Computed values

rev-vdW-DF2 run on 5-atom indium cluster supported on β-Si3N4(10-10) bearing 4.5 NH2 and 4.5 NH per square nanometre, lowest-lying isomer found, unreacted with the support (remark: the same calculation in r2SCAN+rVV10 missed its lab check; may include a change of the surface itself) finished: energy required to detach a single atom from the cluster onto the bare surface as an isolated adatom = 0.76 eV
rev-vdW-DF2 run on Pt cluster of 3 atoms on the Si(111) surface, each top Si site bearing a single CH3, lowest-lying isomer found, unreacted with the support (remark: the same calculation in r2SCAN+rVV10 missed its lab check; may include a change of the surface itself; includes the cost of undoing the adatoms' reaction with the surface; includes a change of depth between the clusters; includes a reaction with the surface; rests on an intact structure that is metastable against reacting with the surface) finished: energy required to detach a single atom from the cluster onto the bare surface as an isolated adatom = 0.96 eV
rev-vdW-DF2 run on a 5-atom Fe cluster on monolayer MoTe2, lowest form found, unreacted with the surface (remark: the same calculation in r2SCAN+rVV10 missed its lab check; an atom lies within the surface; includes the cost of raising sunken adatoms to the surface; rests on an intact structure that is metastable against reacting with the surface) finished: energy required to detach a single atom from the cluster onto the bare surface as an isolated adatom = -0.34 eV
DFT (PBEsol) run on W_6 cluster on monolayer WS2, lowest-lying isomer found, unreacted with the support (remark: the same calculation in r2SCAN+rVV10 missed its lab check; the intact adatom is only metastable; rests on an intact structure that is metastable against reacting with the surface) finished: energy required to detach a single atom from the cluster onto the bare surface as an isolated adatom = 6.13 eV
DFT (PBEsol) run on Mn_6 cluster on monolayer MoSe2, lowest-lying isomer found, unreacted with the support (remark: the same calculation in r2SCAN+rVV10 missed its lab check; rests on an intact structure that is metastable against reacting with the surface; its magnetic state differs between methods) finished: energy required to detach a single atom from the cluster onto the bare surface as an isolated adatom = 1.45 eV, dissociation energy into adsorbed 4-atom and 2-atom clusters = 2.76 eV, dissociation energy into adsorbed 3-atom and 3-atom clusters = 2.61 eV
r²SCAN+rVV10 run on 5-atom Zn cluster on the bare NiAl(110) surface, lowest-lying isomer found, unreacted with the support (remark: this method missed its lab check; a larger cell may hold a lower, longer shape; the flat form isn't level) finished: energy required to detach a single atom from the cluster onto the bare surface as an isolated adatom = 0.42 eV
rev-vdW-DF2 run on Mn_3/α-cristobalite SiO2(101), F coverage 4.9 per nm², lowest-lying isomer found, unreacted with the support (remark: the same calculation in r2SCAN+rVV10 missed its lab check; rests on an intact structure that is metastable against reacting with the surface) finished: energy required to detach a single atom from the cluster onto the bare surface as an isolated adatom = 1.71 eV
r²SCAN+rVV10 run on Mn5 cluster on Ti(0001), lowest-lying isomer found, unreacted with the support (remark: this method missed its lab check; a larger cell may hold a lower, longer shape; rests on an intact structure that is metastable against reacting with the surface; the slab's magnetism may be an artefact) finished: energy required to detach a single atom from the cluster onto the bare surface as an isolated adatom = 0.04 eV, dissociation energy into adsorbed 3-atom and 2-atom clusters = 0.02 eV
rev-vdW-DF2 run on Pd_4/1T-PtSe2 (monolayer), lowest-lying isomer found, unreacted with the support (remark: the same calculation in r2SCAN+rVV10 missed its lab check; rests on an intact structure that is metastable against reacting with the surface) finished: energy required to detach a single atom from the cluster onto the bare surface as an isolated adatom = 0.45 eV, dissociation energy into adsorbed 2-atom and 2-atom clusters = 0.72 eV
r²SCAN+rVV10 run on 4-atom Mg cluster on the bare InP(110) surface, lowest-lying isomer found, unreacted with the support (remark: this method missed its lab check; may include a change of the surface itself; the intact adatom is only metastable; a much lower form may have been missed; rests on an intact structure that is metastable against reacting with the surface; the flat form isn't level) finished: energy required to detach a single atom from the cluster onto the bare surface as an isolated adatom = -0.73 eV